First-principles data

CoCu (space group P3m1) was studied in WC, where its net spin moment equals 0.79 μ_B/atom.